Computed values

| Compound | Symmetry | Functional | Mean distance from Co to its 2 nearest neighbours [Å] |
|---|---|---|---|
| orthorhombic HfIr$_{3}$Co$_{2}$RhAs$_{4}$ | Amm2, no. 38 | GGA-PBE | 2.442 |